We ran rev-vdW-DF2 on the reaction Mo(N(CH3)2)(NH2)* + H* → Mo(NH2)* + HN(CH3)2* on Mo/N-terminated β-Mo2N(001) (remark: this method puts whole depositions too far uphill) and found that its reaction energy at infinite separation of the adsorbed species is 1.05 eV.

When the etch step (*Ge)SiCl3 + *Ge-Cl → *Ge-*Ge + SiCl4(g) (SiCl4 leaving, with a neighbour's Cl; once the site has reacted with 2 Cl2; Ge in place of three of the site's Si neighbours) on Si(100)-(2×1), with one Cl on each dimer atom (1.18 nm² cell) is calculated with HSE06-D3(BJ)//r²SCAN+rVV10 (remark: r2SCAN+rVV10 missed its lab check on desorption; includes the strain of a crowded layer; other bonds change too), the reaction energy with the separated products as the final state is -0.68 eV.

We ran r²SCAN+rVV10//rev-vdW-DF2 on dissociation of adsorbed cyclo[C(CHCH)CHCHCHCHCH] into cyclo[C(CCH)CHCHCHCHCH]* and H* on Mo(110) (remark: not checked against measurements) and found that its reaction energy at infinite separation of the adsorbed species is -0.74 eV.

We ran rev-vdW-DF2 on Rh(cyclo[CCHCHCHCH])(C2H4)2* → Rh(C2H4)2* + cyclo[CCHCHCHCH]* on the Al/Rh-terminated RhAl(110) surface (remark: this method puts whole depositions too far uphill) and found that its reaction energy at infinite separation of the adsorbed species is -0.02 eV.

When the reaction CH3C* → CH2C* + H* on Ir(111) is calculated with rev-vdW-DF2 (remark: not checked against measurements), the reaction energy at infinite separation of the adsorbed species is 0.20 eV.

When the reaction O-[C3H9Si]* + Ru(acac)3 → O-Ru(acac)2* + [C3H9Si]acac (Ru(acac)3 = tris(acetylacetonato)ruthenium) at a full inhibitor layer of (dimethylamino)trimethylsilane (bound by SiMe3(NMe2) + H* → SiC3H9* + C2H7N; 0.7 per nm²) on methylated amorphous SiO2 (a model of SiOCH), with 2.8 Si-CH3 and 1.4 OH per nm² (1.45 nm² cell) is calculated with rev-vdW-DF2//r²SCAN+rVV10 (remark: not checked against measurements; one patch of a glass that a learned potential made; the slab may have a lower form), the E(adsorbed products) − E(separated reactants) is 1.15 eV and the net reaction energy with reactants and products at infinite separation is 1.98 eV.

When the reaction [C6H6N]* + MoO2Cl2 → Cl* + [C6H6N]MoO2Cl at a full inhibitor layer of aniline (bound by aniline + OH* → C6H6N* + H2O; 2.7 per nm²), less one molecule per cell, on amorphous TiO2 with 4.1 OH per nm² (1.46 nm² cell) is calculated with optB88-vdW//r²SCAN+rVV10 (remark: not checked against measurements; one patch of a glass that a learned potential made; the separated products may be too high), the net reaction energy with reactants and products at infinite separation is -0.21 eV.

We ran rev-vdW-DF2 on the dissociation of adsorbed CH3CH into adsorbed CH3C and H on the Co/Si-terminated CoSi(100) surface (remark: not checked against measurements) and found that its reaction energy at infinite separation of the adsorbed species is 0.31 eV.

We ran PBE0-D3(BJ) on r²SCAN+rVV10 geometries on the reaction Si-N + H2O → Si-OH + H-N of one molecule with one Si-N bond in a-SiN:H ([H] = 20 at.%, cell composition Si44N62H26) (arithmetic mean across 3 typical bonds) (remark: the same calculation in r2SCAN+rVV10 missed its lab check on reaction energies; the glass is a bond-switching model; many such bonds gave no path; at some sites the attacked bond doesn't fully break; at some sites it includes a lasting rearrangement of the glass) and found that its net reaction energy E_rxn (reference: molecule in vacuum and empty glass matrix, negative values favorable) is 1.18 eV.

When cleavage of hydrogen from surface-bound Co(CH2CHCH2), with Co(CH2CHCH) and H both staying adsorbed, on CoSi2(111) terminated by silicon is calculated with rev-vdW-DF2 (remark: this method puts whole depositions too far uphill), the reaction energy at infinite separation of the adsorbed species is 0.45 eV.

We ran RPBE//rev-vdW-DF2 on the elementary step CCH2CH2CCCHCHC* + O* → CCHCH2CCCHCHC* + OH* on Ru(0001) (remark: not checked against measurements) and found that its reaction energy at infinite separation of the adsorbed species is 0.68 eV.

We ran r²SCAN+rVV10//rev-vdW-DF2 on the reaction SiH2CH2CHCH2* → SiHCH2CHCH2* + H* on Ni-terminated δ-Ni2Si(100) (axes b < a < c) (remark: not checked against measurements) and found that its reaction energy at infinite separation of the adsorbed species is 0.47 eV.

We ran optB88-vdW//rev-vdW-DF2 on the reaction Al(N(CH3)2)(CH3)* → Al(N(CH3)2)* + CH3* on Al-terminated γ-TiAl(110) (remark: this method puts whole depositions too far uphill) and found that its reaction energy at infinite separation of the adsorbed species is 0.86 eV.

When the reaction CH2C* → CH2* + C* on Si-terminated NbSi2(10-12) is calculated with r²SCAN+rVV10//rev-vdW-DF2 (remark: not checked against measurements), the reaction energy at infinite separation of the adsorbed species is 0.36 eV.

We ran optB88-vdW//rev-vdW-DF2 on the dissociation of adsorbed C2H5 into adsorbed CH3CH and H on the Si/Ti-terminated Ti5Si3(0001) surface (remark: not checked against measurements; the program warned about an electronic state) and found that its reaction energy at infinite separation of the adsorbed species is -0.70 eV.

When the reaction Ni(acac)* → Ni(CH3C(O)CHC(CH2)O)* + H* on Ni/Si-terminated NiSi(111) (acac: acetylacetonate) is calculated with optB88-vdW//rev-vdW-DF2 (remark: this method puts whole depositions too far uphill), the reaction energy at infinite separation of the adsorbed species is -0.09 eV.